r2SCAN+rVV10 run on TiTa2C (P4/nmm, no. 129), partner: MgO(001) finished: work of adhesion to the MgO(001) surface from r2SCAN with the rVV10 van der Waals correction = 2.49 J m⁻²
r2SCAN+rVV10 run on Fm-3m ScS(100) covered by Fm-3m Pt(100) finished: W_sep = 3.32 J m⁻², shortest interatomic distance across the interface = 2.49 Å, contact potential across the interface = 3.14 eV
r2SCAN+rVV10 run on Y8CN3 (R-3m, no. 166) finished: enthalpy of formation = -1.07 eV/atom
r²SCAN run on Zr2Al4C5 (R-3m, no. 166) finished: rigidity modulus = 138 GPa, Young's modulus = 334 GPa
r2SCAN+rVV10 with HSE06 band edges run on R-3c Ga2O3(01-12) on a C2/c SnNb2O6(100) substrate finished: ΔE_v (Ga2O3 relative to SnNb2O6) = -2.18 eV, ΔE_c (Ga2O3 relative to SnNb2O6) = -0.0218 eV
r2SCAN+rVV10 run on Fm-3m Li2Te(111) covered by Pbcn Mo2C(010) finished: shortest interatomic distance across the interface = 2.04 Å, interfacial dipole shift = 1.27 eV
r2SCAN+rVV10 with HSE06 band edges run on Fm-3m Cu(100) contact on Pm-3m SrTiO3(100) (remark: this method failed a lab check: a barrier's change between two metals on one substrate) finished: E_c − E_F at the interface = 0.182 eV, E_F − E_v at the interface = 3.15 eV
r2SCAN+rVV10 with HSE06 band edges run on Fm-3m HoN(100) on a P4_2/mnm MnF2(110) substrate (remark: 4f levels left out) finished: ΔE_v (HoN relative to MnF2) = 3.92 eV, ΔE_c (HoN relative to MnF2) = -0.0697 eV
HSE06 with spin-orbit coupling where it matters, over all directions run on Hg4InGa7O16 (Pmc2_1, no. 26) finished: electron effective mass m* = 0.38 m0
r2SCAN+rVV10 run on R-3c Al2O3(01-12) covered by Pnma SnSe(100), coincidence cell 2 finished: W_sep = 0.480 J m⁻², shortest interatomic distance across the interface = 2.70 Å, interfacial dipole shift = 0.178 eV
r²SCAN run on TiTaVC2 (R3m, no. 160) finished: compression modulus = 249 GPa
r2SCAN+rVV10 with HSE06 band edges run on Fm-3m RbBr(100) on a P2_1/c La2SiO5(10-1) substrate finished: ΔE_v (RbBr relative to La2SiO5) = -0.115 eV, ΔE_c (RbBr relative to La2SiO5) = -0.997 eV